formula, system, functional, remark, ¹⁷O quadrupole coupling constant (C_Q) [MHz], asymmetry parameter of the nuclear quadrupole interaction
amorphous 1:4:1 indium-gallium-zinc oxide, "O atom (bonded to 3 Ga; 3.80 Å from the defect) at an O vacancy (charge 0; the missing O was bonded to 2 Ga; nearest metals Ga at 1.7 Å, Ga at 1.7 Å, Zn at 2.7 Å, Ga at 2.9 Å and Zn at 3.1 Å)", r²SCAN, such values missed their lab check; a learned potential made the glass, 5.02, 0.81